When GaAlSe3 in Cmc21 is calculated with GW (G0W0 from r2SCAN), the calculated E_g^dir is 3.123 eV.
We ran MACE-MPA-0 (machine-learned potential) on rhombohedral Ti2TaMo2(0001) surface in R-3m, rhombohedral (film thickness 4.6 Å) and found that its surface energy is 2.07 J/m2.
We ran r2SCAN on a neutral vacancy on the Ga sublattice (V_Ga) in monoclinic AgGaSe2O8 in C2/m, monoclinic (48 atoms per supercell) and found that its M_tot per cell is 3 Bohr magnetons and its highest spin moment of any atom is 0.444 Bohr magnetons.
When a film with its surfaces parallel to the (010) planes of Ti2GaGe3 (≈11-Å-thick layer with the outermost Ti substituted by Hf, indices in the ordered crystal's lattice basis) is calculated with SCAN+rVV10, the WF is 4.65 eV.
We ran r2SCAN on a (110) film of TiRh8 (about 11 Å thick ({100} on the underlying cubic axes), with Pd for the outermost Rh) and found that its WF is 4.68 eV.
When substitutional Sc on the Ta site (Sc_Ta) in orthorhombic TaNi5 in Cmmm, orthorhombic (1 out of 6) is calculated with r2SCAN, the ΔE_sub is -0.06 eV.
When monoclinic Y2PtZn5 in P21/m, monoclinic is calculated with vdW-DF3-opt1, the electronic density of states near the Fermi level (within about 0.4 eV) is 0.500 states/eV per atom.
We ran PBEsol on substitutional Sb on the Bi site (Sb_Bi) in rhombohedral Ba2BiTaO6 in R-3, rhombohedral (1 out of 4) and found that its ΔE_sub is 0.08 eV.
We ran SOGGA11 on Zr substituting for In in wolframite-type InVO4 in P2/c (1 in 4) (remark: doubtful: it includes the strain energy of another functional's geometry) and found that its ΔE_sub is -5.13 eV.
When hexagonal Mg3RhCu2In3 in P-62m, hexagonal is calculated with BLYP (remark: doubtful: it includes the strain energy of another functional's geometry), the enthalpy of formation is -0.13 eV atom⁻¹.
We ran PBEsol on the neutral B interstitial (B_i) in cubic Laves phase Mg2Th (24-atom supercell, Mg-rich conditions) and found that its formation enthalpy is 1.16 eV.
We ran PBEsol on tetragonal BaIrGe(100) surface in P4/nmm, tetragonal (film thickness 4.2 Å) (remark: doubtful) and found that its electronic density of states near the Fermi level (within about 0.2 eV) is 0.915 states/eV per atom.
We ran LDA on neutral antisite Ca on the In sublattice (Ca_In) (site 1 of 2) in rhombohedral CaIn2PbBr6 in R3, rhombohedral (30-atom simulation cell, with respect to the elemental phases) (remark: doubtful: it includes the strain energy of another functional's geometry) and found that its formation enthalpy is -2.31 eV.
We ran PBEsol on substitutional Si on the Al site (Si_Al) (site 5 of 5) in rhombohedral TiNiAl5 in R3m, rhombohedral (1 out of 20) and found that its ΔE_sub is -0.11 eV.
We ran r2SCAN on trigonal BeCdSSe in P3m1, trigonal and found that its hole eff. mass (directional harmonic avg.) is 0.446 m_0.
When trigonal HgAs2(11-20) surface in P-3m1, trigonal (film thickness 7.4 Å) is calculated with vdW-DF3-opt2, the valence band maximum below the vacuum level is 4.84 eV.